DFT (r2SCAN) run on rhombohedral intermetallic SrYMg2Ni8 (R3m) finished: formation enthalpy = -0.16 eV/atom